r2SCAN with HSE06 band edges run on diamond-cubic Ge [Fd3̄m, #227], substitutional I impurity (IGe) (remark: this method missed its lab check) finished: minimum stable charge q_min = 0.00 e